First-principles data

Co$_{3}$Rh$_{5}$ (space group P4/mmm) by DFT (r2SCAN) (remark: doubtful) => isotropic shear modulus μ (Hill approximation) 102.6 GPa, polycrystalline Young's modulus (Hill) 266.0 GPa, stiffness matrix element C11 379.1 GPa, stiffness matrix element C12 92.47 GPa, stiffness matrix element C13 183.2 GPa, stiffness matrix element C33 283.3 GPa
BiCo$_{2}$MgO$_{6}$ (space group R3) by PET-OMat-S (machine-learned potential) => isotropic shear modulus μ (Hill approximation) 69.54 GPa, polycrystalline Young's modulus (Hill) 177.7 GPa, stiffness matrix element C11 275.0 GPa, stiffness matrix element C12 124.4 GPa, stiffness matrix element C13 87.22 GPa, stiffness matrix element C33 139.9 GPa
ordered ZnSn$_{0.5}$Si$_{0.5}$O$_{3}$ (space group R3) by SevenNet-0 (machine-learned potential) => isotropic shear modulus μ (Hill approximation) 91.35 GPa, polycrystalline Young's modulus (Hill) 237.8 GPa, stiffness matrix element C11 358.4 GPa, stiffness matrix element C12 162.6 GPa, stiffness matrix element C13 122.2 GPa, stiffness matrix element C33 286.0 GPa
C$_{50}$H$_{48}$N$_{6}$Se$_{2}$ (space group P-1) by rVV10 => isotropic shear modulus μ (Hill approximation) 3.57 GPa, polycrystalline Young's modulus (Hill) 9.60 GPa, Poisson's ratio from the Hill-averaged bulk and shear moduli 0.343